Computed values

Compound & Symmetry & System & Functional & Remark & Result \\
\hline
RbInSeS & P2/m & - & DFT (LDA) & doubtful: it includes the strain energy of another functional's geometry & heat of formation -0.91 eV/atom \\
Ti$_5$PdSb$_2$(101) surface & I4/mcm & film 11.5 angstroms in thickness & DFT (r2SCAN) & - & mean nearest-neighbour distance 2.689 Å; film thickness measured between the outermost atomic centers 10.14 Å; minimum nearest-neighbour distance 2.508 Å \\
MgZn$_7$S$_4$Se$_4$ & P1 & Zn-site Hg (site 2 of 7), 1 out of 14 & M06-2X & - & theoretical maximum gap around the Fermi energy 5.107 eV; theoretical E$_{LUMO}$ − E$_{HOMO}$ 5.107 eV \\
Hg$_3$ZnS$_2$Se$_2$ & Cmm2 & - & DFT (r2SCAN) & - & a-axis length 8.330 Å; unit cell dimension b 8.413 Å; c lattice constant 5.914 Å \\
La$_3$Rh$_2$In$_3$(10$\bar{1}$0) surface & P$\bar{6}$2m & film 6.6 angstroms in thickness & DFT (r2SCAN) & doubtful & electronic density of states near the Fermi level (within about 0.2 eV) 0.715 states/eV per atom \\
VP$_4$ & - & film, in (001) orientation,, roughly 8 Å in thickness, outermost P sites occupied by Sb & BLYP & doubtful: this method may have relaxed the cell to another structure than the given one & electronic density of states near the Fermi level (within about 0.2 eV) 0.560 states/eV per atom \\
LaRu$_2$Ga$_3$ & P6/mmm & Ga-site Ge, 1 out of 18 & DFT-PBEsol & - & substitutional energy 0.07 eV \\
Ca$_2$CdI$_6$ & P$\bar{3}$1m & isolated sheet, 1-layer slab & r2SCAN+D3(BJ) & - & theoretical band gap 3.40 eV \\
In$_3$Ga$_2$PSb$_4$(11$\bar{2}$0) surface & R3m & film 6.6 angstroms in thickness & HSEsol & - & theoretical minimum vertical band gap 0.939 eV \\
Zr$_2$TiNi(110) surface & P4mm & film 8.7 angstroms in thickness & HSEsol & doubtful: it includes the strain energy of another functional's geometry & γ$_{surf}$ 1.71 J/m^2 \\
AuSn3 & C2 & neutral Sn-on-Au antisite, 32-atom cell & optPBE-vdW & - & electronic density of states near the Fermi level (within about 0.4 eV) 0.461 states/eV per atom \\
Na5HCl4 & R-3m & (11-20) surface, 5.8 Å film & DFT-PBEsol & - & γ$_{surf}$ 0.36 J/m^2 \\
MgPb$_2$Sn$_2$S$_5$ & R3m & - & MACE-MPA-0 (machine-learned potential) & - & heat of formation -0.62 eV/atom \\
hexagonal delafossite ScCuO$_2$ & - & Sc-site vanadium, 1 out of 8 & DFT (r2SCAN) & doubtful: the run may have ended in a false, metastable or unconverged electronic or spin state & substitutional energy 3.38 eV \\
Y6Sb5Se & C2/m & neutral N interstitial, 36-atom cell & DFT (LDA) & - & electronic density of states near the Fermi level (within about 0.4 eV) 0.208 states/eV per atom \\
TiV$_3$O$_8$ & Immm & - & DFT-PBEsol & - & magnetization M 0.25 Bohr magnetons per atom \\